First-principles data

Crystal & Case & Method & Remark & ΔG_rxn (25 °C, each gas at 1 bar) [eV] & ΔG_rxn (400 °C, each gas at 1 bar) [eV] & ΔG_rxn (900 °C, each gas at 1 bar) [eV] \\
\hline
Hf2Si2O5N2 glass & reaction Hf-O + NH3 → Hf-NH2 + H-O of one molecule with one Hf-O bond, at one 1.96 Å bond picked for a low product, with the attacked Hf bonded to 6 O, and the leaving O to 2 Hf at an angle of 147° to the bond & r2SCAN+rVV10 & this method missed its lab check on reaction energies; a learned potential made the glass; other bonds change too; the search is unsure in glasses with a metal; the attacked bond doesn't fully break & -1.09 & -0.44 & 0.37 \\